Relaxed structures from a DFT study of interstitial Zn at the Ga core of the Lomer edge dislocation in GaAs (F-43m)

They can include metastable forms and reference structures, such as a clean host or a free molecule. Learned potentials proposed many of the starting structures, and made any amorphous part.

The defect in the dipole's cell (As280Ga280Zn, charge +1, net moment 1 μB), relaxed in r2SCAN:
561
Lattice="19.9079 -20.1493 -2.0116 19.9108 20.1493 1.9971 0 0 16.0337" pbc="T T T"
Ga 19.934 -18.005 -0.007
As 22.024 -16.561 -0.008
As 18.064 -16.509 -0.007
Ga 24.43 -12.282 -0.008
Ga 20.437 -12.247 -0.007
Ga 16.544 -12.141 -0.006
Ga 12.63 -11.978 -0.005
As 26.511 -10.888 -0.01
As 18.529 -10.751 -0.006
As 22.452 -10.812 -0.009
As 10.615 -10.672 -0.004
As 14.637 -10.676 -0.006
Ga 8.63 -6.68 -0.003
Ga 12.601 -6.679 -0.005
Ga 16.504 -6.563 -0.006
Ga 20.378 -6.482 -0.008
Ga 24.384 -6.472 -0.01
Ga 28.472 -6.382 -0.011
Ga 32.579 -6.382 -0.012
As 10.615 -5.367 -0.004
As 6.728 -5.222 -0.003
As 14.503 -5.222 -0.005
As 18.365 -5.044 -0.007
As 22.325 -5.031 -0.009
As 26.361 -4.978 -0.01
As 34.689 -4.979 -0.012
As 30.525 -4.857 -0.011
Ga 9.312 -1.276 -0.003
Ga 11.923 -1.28 -0.005
Ga 5.458 -0.867 -0.002
Ga 15.772 -0.868 -0.006
Ga 1.51 -0.749 -0.001
Ga 19.72 -0.749 -0.008
Ga 23.743 -0.702 -0.009
Ga 37.308 -0.702 -0.014
Ga 27.824 -0.622 -0.01
Ga 33.226 -0.622 -0.012
As 10.615 3.018 1.948
As 19.543 -19.404 1.998
Ga 18.286 -15.094 1.997
Ga 22.249 -15.139 1.998
As 20.322 -13.669 1.997
As 24.337 -13.735 1.996
As 16.473 -13.516 1.999
Ga 18.531 -9.359 1.998
Ga 22.458 -9.368 1.996
Ga 26.503 -9.396 1.994
Ga 10.615 -9.332 2
Ga 14.628 -9.333 1.998
As 8.606 -8.016 2.002
As 12.624 -8.015 2
As 16.577 -7.93 1.998
As 20.474 -7.902 1.997
As 24.467 -7.932 1.995
As 28.513 -7.879 1.994
Ga 10.615 -4.045 2.002
Ga 6.834 -3.856 1.993
Ga 14.398 -3.857 1.991
Ga 18.185 -3.641 2.002
Ga 22.142 -3.601 1.996
Ga 26.228 -3.523 1.994
Ga 34.823 -3.523 1.992
Ga 30.526 -3.363 1.993
As 8.805 -2.51 2.027
As 12.427 -2.511 2.028
As 5.094 -2.228 2.016
As 16.137 -2.228 2.012
As 20.061 -2.152 1.998
As 24.068 -2.12 1.996
As 36.982 -2.12 1.991
As 28.227 -2.024 1.994
As 32.824 -2.024 1.992
Ga 8.085 1.898 2.022
Ga 13.146 1.899 2.019
Ga 4.022 2.096 2.008
Ga 17.21 2.096 2.001
Ga 21.206 2.144 1.997
Ga 25.135 2.205 1.996
Ga 35.916 2.206 1.99
Ga 28.793 2.683 1.994
Ga 32.257 2.682 1.992
As 6.199 3.485 2.004
As 15.033 3.485 2.001
As 19.116 3.588 1.998
As 23.076 3.64 1.997
As 26.772 3.935 1.994
As 34.278 3.935 1.992
As 30.525 4.279 1.993
Ga 8.6 7.718 2.003
Ga 12.634 7.718 2.002
Ga 16.712 7.867 2
Ga 20.704 7.902 1.997
Ga 24.597 8.009 1.995
Ga 28.511 8.171 1.994
As 10.617 9.239 2
As 14.63 9.261 2
As 18.689 9.336 1.998
As 22.612 9.399 1.996
As 26.504 9.472 1.995
Ga 24.638 13.587 1.995
Ga 16.758 13.677 1.999
Ga 20.763 13.667 1.997
As 18.816 15.119 1.998
As 22.776 15.106 1.996
Ga 19.941 -18.004 4.002
As 22.035 -16.563 4.001
As 18.068 -16.51 4.001
Ga 24.429 -12.281 4
Ga 20.437 -12.247 4.001
Ga 16.543 -12.14 4.003
Ga 12.63 -11.977 4.004
As 26.51 -10.885 3.999
As 18.529 -10.751 4.002
As 22.452 -10.812 4
As 10.615 -10.67 4.005
As 14.637 -10.676 4.003
Ga 8.63 -6.674 4.005
Ga 12.601 -6.674 4.003
Ga 16.498 -6.559 4
Ga 20.377 -6.482 4.003
Ga 24.383 -6.471 3.999
Ga 28.471 -6.382 3.998
Ga 32.579 -6.382 3.998
As 10.615 -5.363 4.01
As 6.731 -5.214 4.001
As 14.5 -5.214 4
As 18.364 -5.045 4.007
As 22.324 -5.03 4
As 26.361 -4.978 3.998
As 34.689 -4.979 3.996
As 30.525 -4.857 3.998
Ga 9.399 -1.211 4.026
Ga 11.832 -1.211 4.026
Ga 5.523 -0.83 4.016
Ga 15.707 -0.829 4.012
Ga 1.523 -0.747 4.009
Ga 19.709 -0.747 4.002
Ga 23.738 -0.701 4
Ga 37.313 -0.701 3.995
Ga 27.823 -0.622 3.998
Ga 33.228 -0.621 3.996
As 7.722 0.522 4.024
As 13.508 0.523 4.02
As 3.659 0.695 4.011
As 17.571 0.695 4.005
As 21.597 0.745 4.001
As 25.628 0.818 4
As 35.423 0.819 3.995
As 29.282 1.345 3.998
As 31.768 1.345 3.997
Ga 10.617 4.619 4.017
Ga 6.394 4.921 4.015
Ga 14.839 4.921 4.012
Ga 18.892 5.011 4.004
Ga 22.855 5.055 4.001
Ga 26.681 5.307 3.999
Ga 34.37 5.307 3.996
Ga 30.526 5.578 3.997
As 8.577 6.208 4.003
As 12.656 6.208 4.002
As 16.803 6.414 4.004
As 20.819 6.48 4.002
As 24.667 6.633 4
As 28.517 6.839 3.998
As 32.534 6.839 3.997
Ga 10.617 10.745 4.006
Ga 14.639 10.753 4.005
Ga 18.684 10.78 4.003
Ga 22.611 10.791 4
Ga 26.514 10.816 3.999
As 16.675 12.217 4.003
As 20.667 12.247 4.002
As 24.565 12.22 3.999
As 12.629 12.27 4.004
Ga 18.999 16.549 4.003
Ga 22.957 16.508 4.005
As 21.08 17.997 4.002
As 19.545 -19.404 6.005
Ga 18.288 -15.094 6.005
Ga 22.252 -15.139 6.004
As 20.324 -13.67 6.005
As 24.342 -13.736 6.003
As 16.474 -13.516 6.007
Ga 18.528 -9.356 6.005
Ga 22.456 -9.367 6.004
Ga 26.5 -9.394 6.002
Ga 10.615 -9.328 6.008
Ga 14.627 -9.33 6.007
As 8.606 -8.012 6.01
As 12.624 -8.012 6.008
As 16.575 -7.927 6.005
As 20.473 -7.902 6.006
As 24.465 -7.929 6.003
As 28.513 -7.88 6.002
Ga 10.615 -4.024 6.011
Ga 6.84 -3.858 6.009
Ga 14.391 -3.858 6.008
Ga 18.174 -3.63 6.007
Ga 22.14 -3.599 6.004
Ga 26.227 -3.523 6.003
Ga 34.824 -3.523 6
Ga 30.526 -3.363 6.001
As 8.791 -2.508 6.012
As 12.44 -2.509 6.012
As 5.108 -2.22 6.016
As 16.123 -2.219 6.012
As 20.058 -2.15 6.006
As 24.066 -2.119 6.004
As 36.984 -2.119 5.999
As 28.227 -2.024 6.003
As 32.824 -2.024 6.001
Ga 8.173 1.917 6.02
Ga 13.058 1.918 6.017
Ga 4.043 2.101 6.014
Ga 17.189 2.101 6.008
Ga 21.199 2.145 6.005
Ga 25.132 2.206 6.004
Ga 35.919 2.207 5.999
Ga 28.792 2.683 6.002
Ga 32.258 2.682 6.001
As 10.616 3.089 6.017
As 6.232 3.47 6.012
As 15 3.47 6.009
As 19.105 3.586 6.007
As 23.072 3.639 6.005
As 26.771 3.935 6.003
As 34.28 3.934 6.001
As 30.525 4.279 6.002
Ga 8.599 7.717 6.009
Ga 12.635 7.717 6.008
Ga 16.712 7.868 6.008
Ga 20.705 7.903 6.006
Ga 24.598 8.009 6.004
Ga 28.511 8.172 6.003
As 10.617 9.237 6.008
As 14.631 9.264 6.009
As 18.69 9.337 6.007
As 22.612 9.399 6.004
As 26.504 9.473 6.004
Ga 24.644 13.591 6.001
Ga 16.759 13.678 6.008
Ga 20.765 13.668 6.007
As 18.817 15.119 6.007
As 22.777 15.105 6.009
Ga 19.942 -18.004 8.009
As 22.035 -16.564 8.008
As 18.068 -16.51 8.009
Ga 24.43 -12.281 8.006
Ga 20.436 -12.246 8.008
Ga 16.543 -12.139 8.011
Ga 12.629 -11.975 8.012
As 26.51 -10.886 8.006
As 22.452 -10.813 8.007
As 10.615 -10.668 8.013
As 14.636 -10.675 8.011
As 18.527 -10.749 8.01
Ga 8.631 -6.671 8.014
Ga 12.599 -6.671 8.012
Ga 16.499 -6.561 8.011
Ga 20.375 -6.479 8.009
Ga 24.383 -6.471 8.007
Ga 28.471 -6.381 8.005
Ga 32.579 -6.382 8.004
As 10.615 -5.359 8.013
As 6.728 -5.218 8.014
As 14.503 -5.219 8.012
As 18.361 -5.041 8.01
As 22.323 -5.029 8.009
As 26.361 -4.978 8.007
As 34.689 -4.978 8.005
As 30.525 -4.857 8.005
Ga 9.399 -1.226 8.013
Ga 11.833 -1.226 8.012
Ga 5.539 -0.821 8.015
Ga 15.691 -0.821 8.011
Ga 1.529 -0.744 8.016
Ga 19.703 -0.744 8.009
Ga 23.736 -0.701 8.008
Ga 37.315 -0.7 8.003
Ga 27.822 -0.621 8.007
Ga 33.229 -0.621 8.005
As 7.738 0.527 8.014
As 13.492 0.528 8.011
As 3.667 0.695 8.016
As 17.564 0.696 8.009
As 21.594 0.745 8.009
As 25.627 0.818 8.008
As 35.425 0.819 8.003
As 29.281 1.345 8.006
As 31.768 1.344 8.005
Ga 10.616 4.635 8.013
Ga 6.399 4.915 8.014
Ga 14.834 4.915 8.011
Ga 18.889 5.011 8.01
Ga 22.854 5.055 8.009
Ga 26.681 5.308 8.007
Ga 34.37 5.307 8.005
Ga 30.526 5.579 8.006
As 8.581 6.21 8.013
As 12.651 6.21 8.012
As 16.798 6.413 8.011
As 20.817 6.479 8.01
As 24.667 6.633 8.008
As 28.517 6.84 8.007
As 32.535 6.84 8.005
Ga 10.617 10.743 8.013
Ga 14.642 10.755 8.012
Ga 18.686 10.782 8.011
Ga 22.614 10.794 8.007
Ga 26.515 10.819 8.007
As 16.677 12.219 8.012
As 20.669 12.247 8.011
As 24.567 12.223 8.006
As 12.629 12.27 8.013
Ga 22.968 16.519 8.011
Ga 19.002 16.55 8.011
As 21.083 17.999 8.011
As 19.543 -19.404 10.013
Ga 18.286 -15.094 10.013
Ga 22.248 -15.139 10.01
As 20.322 -13.669 10.012
As 24.337 -13.735 10.01
As 16.472 -13.516 10.015
Ga 18.529 -9.357 10.015
Ga 22.457 -9.369 10.011
Ga 26.503 -9.396 10.01
Ga 10.615 -9.328 10.018
Ga 14.627 -9.331 10.015
As 8.606 -8.012 10.018
As 12.624 -8.012 10.016
As 16.575 -7.927 10.016
As 20.474 -7.903 10.012
As 24.467 -7.932 10.011
As 28.513 -7.879 10.01
Ga 10.615 -4.024 10.014
Ga 6.84 -3.858 10.018
Ga 14.391 -3.858 10.016
Ga 18.174 -3.63 10.012
Ga 22.139 -3.599 10.012
Ga 26.227 -3.523 10.011
Ga 34.824 -3.523 10.009
Ga 30.526 -3.363 10.01
As 8.791 -2.508 10.013
As 12.44 -2.509 10.013
As 5.108 -2.219 10.014
As 16.123 -2.219 10.009
As 20.058 -2.15 10.012
As 24.065 -2.12 10.012
As 36.984 -2.12 10.007
As 28.226 -2.024 10.011
As 32.825 -2.024 10.009
Ga 8.174 1.918 10.008
Ga 13.058 1.917 10.005
Ga 4.043 2.101 10.018
Ga 17.189 2.101 10.011
Ga 21.199 2.145 10.012
Ga 25.132 2.206 10.012
Ga 35.919 2.207 10.007
Ga 28.792 2.683 10.01
Ga 32.258 2.682 10.009
As 10.616 3.089 10.008
As 6.232 3.47 10.017
As 15 3.47 10.014
As 19.105 3.586 10.014
As 23.072 3.639 10.013
As 26.771 3.935 10.011
As 34.279 3.934 10.009
As 30.525 4.279 10.01
Ga 8.599 7.717 10.018
Ga 12.635 7.716 10.017
Ga 16.712 7.868 10.014
Ga 20.706 7.904 10.013
Ga 24.598 8.01 10.012
Ga 28.512 8.174 10.011
As 10.617 9.237 10.018
As 14.631 9.263 10.016
As 18.69 9.336 10.014
As 22.614 9.401 10.012
As 26.505 9.474 10.011
Ga 24.643 13.589 10.012
Ga 16.76 13.678 10.016
Ga 20.767 13.671 10.014
As 18.818 15.12 10.015
As 22.78 15.108 10.013
Ga 19.934 -18.005 12.017
As 22.024 -16.561 12.016
As 18.064 -16.509 12.017
Ga 24.43 -12.282 12.014
Ga 20.437 -12.247 12.017
Ga 16.543 -12.14 12.019
Ga 12.63 -11.977 12.02
As 26.511 -10.888 12.015
As 18.529 -10.751 12.018
As 22.452 -10.812 12.016
As 10.615 -10.67 12.021
As 14.637 -10.676 12.019
Ga 8.63 -6.674 12.022
Ga 12.601 -6.674 12.021
Ga 16.498 -6.559 12.022
Ga 20.378 -6.482 12.015
Ga 24.384 -6.472 12.015
Ga 28.471 -6.382 12.014
Ga 32.579 -6.382 12.013
As 10.615 -5.363 12.015
As 6.731 -5.214 12.026
As 14.501 -5.215 12.024
As 18.365 -5.045 12.013
As 22.325 -5.031 12.016
As 26.361 -4.979 12.015
As 34.689 -4.979 12.012
As 30.525 -4.857 12.014
Ga 9.399 -1.211 11.999
Ga 11.832 -1.212 11.999
Ga 5.523 -0.83 12.014
Ga 15.707 -0.829 12.009
Ga 1.523 -0.747 12.023
Ga 19.709 -0.747 12.016
Ga 23.738 -0.701 12.016
Ga 37.313 -0.701 12.011
Ga 27.823 -0.622 12.015
Ga 33.228 -0.621 12.013
As 7.722 0.522 12.005
As 13.508 0.522 12.002
As 3.66 0.695 12.021
As 17.572 0.695 12.014
As 21.597 0.744 12.016
As 25.628 0.818 12.017
As 35.423 0.819 12.011
As 29.282 1.345 12.015
As 31.768 1.345 12.013
Ga 10.616 4.62 12.009
Ga 6.394 4.921 12.013
Ga 14.839 4.921 12.01
Ga 18.893 5.011 12.016
Ga 22.855 5.055 12.017
Ga 26.681 5.308 12.015
Ga 34.37 5.307 12.012
Ga 30.526 5.579 12.014
As 8.577 6.208 12.024
As 12.656 6.208 12.023
As 16.803 6.414 12.018
As 20.819 6.48 12.017
As 24.668 6.634 12.015
As 28.517 6.84 12.014
As 32.534 6.84 12.013
Ga 10.617 10.744 12.02
Ga 14.64 10.753 12.02
Ga 18.685 10.78 12.018
Ga 22.613 10.793 12.018
Ga 26.514 10.818 12.016
As 16.675 12.217 12.02
As 20.667 12.247 12.016
As 24.566 12.223 12.018
As 12.629 12.27 12.021
Ga 22.968 16.519 12.015
Ga 19.002 16.55 12.019
As 21.084 17.999 12.017
As 19.534 -19.404 14.022
Ga 18.286 -15.094 14.022
Ga 22.249 -15.14 14.021
As 20.323 -13.669 14.021
As 24.338 -13.733 14.02
As 16.473 -13.516 14.023
Ga 18.531 -9.359 14.023
Ga 22.458 -9.368 14.02
Ga 26.502 -9.397 14.019
Ga 10.615 -9.332 14.025
Ga 14.628 -9.333 14.024
As 8.606 -8.016 14.025
As 12.624 -8.015 14.023
As 16.577 -7.93 14.023
As 20.474 -7.902 14.021
As 24.467 -7.932 14.019
As 28.512 -7.879 14.019
Ga 10.615 -4.046 14.024
Ga 6.835 -3.856 14.035
Ga 14.398 -3.857 14.032
Ga 18.185 -3.641 14.017
Ga 22.143 -3.601 14.02
Ga 26.229 -3.524 14.019
Ga 34.822 -3.524 14.017
Ga 30.526 -3.364 14.018
As 8.805 -2.509 13.998
As 12.427 -2.512 13.996
As 5.094 -2.228 14.014
As 16.137 -2.228 14.009
As 20.062 -2.152 14.02
As 24.068 -2.12 14.02
As 36.982 -2.12 14.015
As 28.227 -2.024 14.019
As 32.823 -2.025 14.017
Ga 8.086 1.896 14.007
Ga 13.143 1.9 14.002
Ga 4.022 2.096 14.025
Ga 17.209 2.097 14.018
Ga 21.206 2.144 14.021
Ga 25.135 2.206 14.021
Ga 35.916 2.207 14.015
Ga 28.793 2.683 14.019
Ga 32.257 2.682 14.018
As 6.2 3.485 14.025
As 15.032 3.484 14.022
As 19.116 3.589 14.022
As 23.076 3.64 14.021
As 26.772 3.936 14.019
As 34.278 3.935 14.017
As 30.525 4.28 14.018
Ga 8.6 7.718 14.024
Ga 12.634 7.718 14.023
Ga 16.712 7.867 14.022
Ga 20.705 7.902 14.021
Ga 24.597 8.009 14.02
Ga 28.511 8.172 14.019
As 10.617 9.239 14.025
As 14.63 9.261 14.024
As 18.689 9.336 14.023
As 22.612 9.399 14.021
As 26.504 9.473 14.019
Ga 24.645 13.591 14.023
Ga 16.759 13.677 14.024
Ga 20.764 13.667 14.02
As 18.817 15.119 14.022
As 22.777 15.104 14.016
As 10.617 3.019 14.077
As 7.657 0.522 16.032
As 13.573 0.525 16.027
As 3.638 0.7 16.033
As 17.592 0.701 16.026
As 21.605 0.745 16.026
As 25.631 0.818 16.025
As 35.42 0.819 16.019
Zn 10.621 1.075 16.032
As 29.281 1.346 16.023
As 31.767 1.345 16.021
Ga 10.616 4.631 16.03
Ga 6.394 4.921 16.031
Ga 14.838 4.921 16.028
Ga 18.892 5.01 16.027
Ga 22.855 5.054 16.026
Ga 26.681 5.307 16.024
Ga 34.37 5.307 16.021
Ga 30.526 5.578 16.022
As 8.58 6.208 16.03
As 12.652 6.208 16.029
As 16.802 6.416 16.028
As 20.818 6.48 16.026
As 24.667 6.633 16.024
As 28.517 6.839 16.023
As 32.534 6.839 16.021
Ga 10.617 10.745 16.03
Ga 14.64 10.752 16.029
Ga 18.684 10.78 16.027
Ga 22.611 10.791 16.025
Ga 26.514 10.816 16.024
As 16.675 12.217 16.028
As 20.667 12.247 16.025
As 24.565 12.22 16.024
As 12.629 12.27 16.029
Ga 18.999 16.548 16.027
Ga 22.957 16.508 16.021
As 21.08 17.997 16.024
